| compound | space group | functional | bulk modulus K [GPa] |
|---|---|---|---|
| NbVO$_5$ | Ama2, #40 | HSE | 62 |